- MgZn₅S₄Te₂ [R3, no. 146]: DFT-PBEsol ΔE_f -0.7 eV/atom
- BaCuBiS3 [P21/m]: DFT-PBEsol ΔE_f -1.0 eV/atom
- Sn₂ZnBi₂ [I4/mmm, no. 139]: r2SCAN+SOC (remark: doubtful: it includes the strain energy of another functional's geometry) ΔE_f 0.3 eV/atom
- Sn₃CuNi₂ [R3̄c, no. 167]: DFT-r2SCAN ΔE_f -0.1 eV/atom
- Pb₇S₅SeTe [R3m, no. 160]: GAM (remark: doubtful: it includes the strain energy of another functional's geometry) ΔE_f -0.4 eV/atom
- CdZnSnSe₄ [I4̄, no. 82]: DFT-HSE06 ΔE_f -0.6 eV/atom
- CsPbCO₃F [P6̄m2, no. 187]: DFT-r2SCAN ΔE_f -2.0 eV/atom
- Ti₄SeS₃Te₄ [Cm, no. 8]: SevenNet-l3i5 (machine-learned potential) (remark: doubtful: it includes the strain energy of another functional's geometry) ΔE_f -1.0 eV/atom